With r²SCAN+rVV10//rev-vdW-DF2, we obtain for acac adsorbed on Rh(211) (acac: acetylacetonate) (remark: the same calculation in rev-vdW-DF2 missed its lab check; the slab's lower magnetic state isn't used) a formation energy w.r.t. CH4(g) + H2O(g) + H2(g) of 3.93 eV. Calculations on interstitial H at the Σ5 (310)[001] symmetric tilt grain boundary in CsCl-type NiAl (one solute atom per 0.78 nm²) with r2SCAN meta-GGA (remark: not checked against measurements; the host has moments that may be an artifact) yield an effect of solute on work of separation, per solute atom, Rice-Wang (positive = cohesion-enhancing, negative = embrittling), ground-state solute site on either fracture surface of -0.74 eV, a segregation-induced change in ideal work of fracture per unit area, solute at its most stable site on either fracture surface of -0.15 J/m² and a ΔE_seg,surf vs interstitial site in bulk NiAl, most stable site on either fracture surface, negative if bound of -1.54 eV.